Simulation summary

| Crystal | Space group | Functional | Imaginary part of the dielectric constant due to interband transitions at 0.5 eV | Imaginary part of the dielectric constant due to interband transitions at 0.75 eV | Imaginary part of the dielectric constant due to interband transitions at 1 eV | Imaginary part of the dielectric constant due to interband transitions at 1.25 eV | Imaginary part of the dielectric constant due to interband transitions at 1.5 eV | Imaginary part of the dielectric constant due to interband transitions at 2 eV |
|---|---|---|---|---|---|---|---|---|
| Ca2Cu3Ga | P63/mmc | r²SCAN | 91 | 88 | 42 | 23 | 14 | 18 |